[DFT-HSE06] tetragonal ordered ScP0.5As0.5 (P4/mmm), neutral Li interstitial, 32-atom cell: density of states within about 0.4 eV of the Fermi level = 0.114 states/eV per atom
[DFT-HSE06] tetragonal PtCu4Ca2Ge3 (P-4m2): density of states within about 0.4 eV of the Fermi level = 0.302 states/eV per atom